DFT results

| Crystal | Symmetry | Case | Method | Remark | Result |
|---|---|---|---|---|---|
| MgAg$_2$GeSe$_4$ (100) surface | I-4 | 11.9 Å film | DFT-LDA | - | ionization potential 6.06 eV |
| TiSTe | P2/m | 2D form, 1 layer | DFT-LDA | - | energy of cleavage 0.31 J/m2 |
| Y$_3$LuW$_4$N$_{12}$ | C2 | - | optPBE-vdW | doubtful: it includes the strain energy of another functional's geometry | formation energy -1.16 eV per atom |
| Ga$_5$Al$_3$N$_8$ | R3m | substitutional oxygen on the nitrogen site ($\mathrm{O_{N}}$) (site 3 of 8), 4.17% O | GAM | doubtful | net spin magnetic moment per cell 0.358 μB; largest single-site spin moment (m$_{max}$) 0.013 μB |